Simulation summary

1. WTi2SiC4 (Pm), neutral Si interstitial, 32-atom cell: r²SCAN largest displacement magnitude among host-lattice atoms 1.762 Å
2. BiSO (I4/mmm): GGA-PBEsol formation enthalpy -0.86 eV/atom
3. geikielite (MgTiO3), Bi_Mg, substituted fraction x = 1/8: r²SCAN substitutional energy 6.38 eV
4. Sc2CF2 (P-3m1): HSE12s calculated energy gap 1.91 eV
5. Ta2W (C2/m): HSE12s density of states within about 0.4 eV of the Fermi energy 0.817 states/eV per atom
6. Co4Pd3 (Immm), (100) facet, 6.5 Å thick: r²SCAN (remark: doubtful: it includes the strain energy of another functional's geometry) E_surf 1.87 J/m^2
7. GaSb (R-3m): HSE calculated largest spacing between adjacent energy levels near the Fermi level 0.557 eV, calculated energy of the lowest unoccupied state relative to the highest occupied state 0.557 eV [experiment: GaSb (F-43m): band gap 0.73 eV (298 K)]
8. Sr2Ir4ZnSn3 (P-4m2), Ir_Sn^{×} (4-fold site), 30-atom supercell: BEEF-vdW density of states within about 0.4 eV of the Fermi energy 0.494 states/eV per atom
9. Ta2Pd18InGa3 (I4/mmm): r²SCAN calculated density 11.94 g/cm3, ⟨d_NN⟩ 2.723 Å, a-axis length 5.547 Å, c 23.51 Å, Ga–neighbour distance averaged over the 12 closest atoms 2.773 Å, In–neighbour distance averaged over the 12 closest atoms 2.814 Å
10. RbK3Au2Sb2 (Pm): RS-DDH calculated largest spacing between adjacent energy levels near the Fermi level 1.704 eV, calculated energy of the lowest unoccupied state relative to the highest occupied state 1.704 eV
11. Ba2Al4Si3Ge (C222), Sb_Si (5-fold site), substituted fraction x = 1/9: r2SCAN+SOC density of states within about 0.4 eV of the Fermi energy 0.337 states/eV per atom
12. Ba2Ag (P-3m1), (10-10) facet, 12.3 Å thick: GGA-PBEsol E_surf 0.44 J/m^2